HgIrGd<sub>2</sub> (space group #225) by r²SCAN+rVV10 (remark: the magnetic order is undecided) => site magnetic moment (max.) 7.11 μB, magnetic polarization J 0.00 T, absolute value of the spin polarization at E<sub>F</sub> 0.00 %, min(E<sub>non</sub>-FM) − E<sub>FM</sub> -1 meV per magnetic atom